Simulation summary

monoclinic HfO2, pair made of a Lu substitutional on Hf and a vacancy on the O sublattice, charge +1, on the O site with 3 Hf at 2.04 to 2.14 Å, atom: O with 2 Hf at 1.99 to 2.10 Å and 1 Lu at 2.21 Å, 2.2 Å from the defect
functional: r2SCAN ΔSCF
remark: such values missed their lab check
core-level O 1s binding-energy shift (relative to the same site in the perfect crystal): 0.22 eV
core-level O 1s binding-energy shift (relative to the mean over O's sites in the perfect crystal): -0.02 eV
initial-state part of the O 1s shift (relative to the same site in the perfect crystal): 0.26 eV
final-state (screening) part of the O 1s shift (relative to the same site in the perfect crystal): -0.04 eV

β-Ga2O3 [C2/m], pair made of a Ge substitutional on Ga and the H interstitial, charge 0, on the Ga site with 4 O at 1.84 to 1.87 Å, atom: O with 3 Ga at 1.85 to 1.95 Å, 2.3 Å from the defect
functional: HSE06 ΔSCF on r2SCAN geometries
remark: such values missed their lab check
core-level O 1s binding-energy shift (relative to the same site in the perfect crystal): -0.23 eV
core-level O 1s binding-energy shift (relative to the mean over O's sites in the perfect crystal): -0.46 eV

hydroxylated hexagonal La2O3(0001) surface at a coverage of 10.0 OH nm⁻², O atom (in C6H19N3OTa; bonded to H and Ta, and to 2 La of the surface; donating an H bond to O) of the adsorbed product of the step O-Ta(NMe2)4* + H2O → O-Ta(NMe2)3(OH)* + HNMe2 (earlier: Ta(NMe2)5 binds at O-H and loses NMe2 as HNMe2), coverage 0.83 per nm²
functional: HSE06 ΔSCF on r2SCAN+rVV10 geometries
remark: its lab check passed, but had no case like this; one of several forms of this termination; the surface is metastable, as it has a lower form; the substrate's O line converged slowly; the product may have lower forms; a little less sure, as it converged slowly
core-level O 1s binding-energy shift (relative to the substrate's own line): 2.67 eV

amorphous In-Ga mixed oxide with a molar In-to-Ga ratio of 1:2, O atom (neighbours Ga at 1.80 Å (which has 4 O), Ga at 1.85 Å (4 O), In at 2.22 Å (6 O); 3.24 Å from the defect) at an O vacancy holding one H (charge +1; as H on metal; the missing O was bonded to 3 Ga; nearest metals Ga at 1.9 Å, Ga at 1.9 Å, Ga at 2.6 Å, In at 3.2 Å and Ga at 3.3 Å)
functional: r2SCAN ΔSCF
remark: not checked against measurements; a learned potential made the glass; without the cell's charged background, about 0.2 eV higher per unit of positive charge
core-level O 1s binding-energy shift (relative to its element's mean in the defect-free film): 0.34 eV